Simulation summary

With HSE, we obtain for the Si_{Ge} defect in MnFeGe (space group Pnma) (12.5% Si) a DOS near EF (about ±0.4 eV) of 0.281 states/eV per atom, a near-EF spin polarization of -0.16 %, a total spin moment ms of the cell of 44.48 Bohr magnetons and a largest atomic spin magnetic moment of 3.607 Bohr magnetons.
Calculations on Zr5Pb3As (space group P63/mcm) with AM05 yield a DOS near EF (about ±0.4 eV) of 0.527 states/eV per atom.
Calculations on a neutral Hf vacancy (site 1 of 2) in CaHf3Pd12 (space group P4/mmm) (32-atom cell) with r²SCAN yield a DOS near EF (about ±0.4 eV) of 0.600 states/eV per atom.
With GGA-PBEsol, we obtain for the (010) surface of Rh3CuZn2 (space group Cmmm) (6.3 Å film) an E_surf of 2.0 J/m².